Computed values

Formula  Symmetry  System  Theory  Remark  Result
Si(111) terminated with 1 ML F (one per top Si atom) and carrying an extra 3.5 F/nm²  -  reaction HF(g) → F(surface) + 1/2 H2(g), 1.15 nm² cell  r2SCAN+rVV10  this method missed its lab check on metals; a rebuilt layer, which a real surface needn't reach  average ΔE of reaction over the coverage range from zero to the present coverage -1.01 eV
exchange reaction BBr3(g) + Al(C2H5)3(g) → BBr2CH2CH3(g) + Al(C2H5)2Br(g)  -  -  ωB97X-D3(BJ)  -  reacting B-Br bond length in reactant 1 1.89 Å; B-Br Mayer BO (reacting bond, reactant 1) 1.38; Hirshfeld partial charge on the B atom of the first reactant 0.09 e; length of the reacting Al–C bond in the second reactant 1.96 Å; Al–C Mayer bond order in the second reactant (reacting bond) 1.03; Hirshfeld (stockholder) charge of aluminum in the second reactant 0.57 e
MgAl2O4 spinel  Fd-3m  interstitial Pt  DD-RSH-CAM  the guest may have taken a host atom's site  closest platinum–oxygen distance, charge state +4 1.97 Å
amorphous In-Ga-Zn-O (In:Ga:Zn = 1:2:1)  -  Ga atom (bonded to 4 O; to 5 O without the defect; 2.10 Å from the defect) at an O vacancy (charge +2; the missing O was bonded to 2 Ga and 2 Zn; nearest metals Ga at 2.1 Å, Zn at 2.2 Å, Zn at 2.5 Å, Ga at 2.6 Å and Ga at 3.4 Å)  HSE06 on r2SCAN geometries  such values missed their lab check; a learned potential made the glass  quadrupole interaction constant C_Q of the ⁷¹Ga nucleus 23.0 MHz
V_Ga near the interface of SiO2 on the polar faces of Al0.25Ga0.75N  -  3.9 Å into the Al0.25Ga0.75N from interface 2, the N face, (000-1), of Al0.25Ga0.75N against SiO2, at a site bonded to 4 N  HSE06 hybrid DFT  one site in one model; the defect moves or rebonds away from this site; includes a wider rearrangement of the stack; not converged with the cell's size; this method missed its lab check  vertical charge transition level above the Al0.25Ga0.75N VBM (charge +4 → +3) 0.96 eV; relaxation energy after the vertical transition from charge +4 to +3 0.84 eV; configuration coordinate displacement ΔQ for the +4/+3 transition 2.3 amu^½ Å
substitutionally Mo-doped Zn2SnO4 (P4122) (25% of Sn sites, 3.1×10²¹ cm⁻³)  -  periodic array of neutral dopants, at the undoped r2SCAN lattice, no spin-orbit coupling  HSE06 on r2SCAN geometries  not checked against measurements  Mo-projected weight of the conduction-band edge 3.3 %; conduction band edge spin splitting (minority minus majority) 0.032 eV
BN/CuBiP2Se6 heterostructure (monolayer on polar monolayer)  -  √7×√7 on 1×1 cells, rotated by 19°, the polar layer strained to fit, the polar layer's dipole towards BN, which lies on its side with the Cu  rev-vdW-DF2  not checked against measurements; sensitive to the choice of valence shells  interlayer binding energy 16.09 meV/Å^2; d_int (distance between the layers' facing atomic planes) 3.420 Å
Al–I bond scission in adsorbed Al(N(CH3)2)I on Al-terminated D023-ZrAl3(110), giving Al(N(CH3)2)* + I*  -  -  harmonic transition-state theory on r2SCAN+rVV10//rev-vdW-DF2  the same calculation in rev-vdW-DF2 missed its lab check on barriers  base-10 logarithm of the forward reaction rate constant in s⁻¹ at 200 °C 7.4; base-10 logarithm of the forward reaction rate constant in s⁻¹ at 300 °C 8.3; base-10 logarithm of the forward reaction rate constant in s⁻¹ at 400 °C 9.0; log10 of the reverse rate coefficient in s⁻¹ per surface site at 300 °C, for unit coverages of the reacting species 11.0
tetragonal IrO2  P4_2/mnm  vacancy-mediated migration of Na, on Ir's site, paired with a vacancy of Ir  RPBE on r2SCAN geometries  the same calculation in r2SCAN missed its lab check; a structure wasn't relaxed in its final electronic state; a saddle isn't fully relaxed  activation energy of diffusion at a fixed vacancy concentration 3.50 eV
monoclinic As2Se3  C2/m  Pt_{As}, on the 4i site with 6 Se neighbours at a mean 2.68 Å  HSE06 hybrid DFT  this charge state isn't settled  closest platinum–selenium distance, charge state +1 2.47 Å; distance of the Pt atom from the lattice site, charge +1 0.18 Å; closest platinum–selenium distance, charge state -3 2.39 Å; distance of the Pt atom from the lattice site, charge -3 1.38 Å
the reaction Mo(C6H6)2* + O* → Mo(C6H6)* + cyclo[CH(O)CHCHCHCHCH]* on Mo(321)  -  -  RPBE//rev-vdW-DF2  an adsorbate's ring lies on the surface, and has nearly left its metal; the barrier may be far too high, as the path may not begin at the reactant's lowest pose; only an estimate, as no saddle converged  transition-state energy relative to the separately adsorbed reactants 2.86 eV
bare zinc-blende ZnS(110)  -  etch step HF(g) → F (on 1 Zn) + H (on 1 S), with the surface's Zn-S parted (HF splitting its H-F bond, starting over Zn and S), 1.22 nm² cell  RPBE//r2SCAN+rVV10  not checked against measurements  adsorption energy before reaction (negative if bound) -0.23 eV; ΔE of the same dissociation (separated reactants → most stable product found, not necessarily bonded as written) 0.44 eV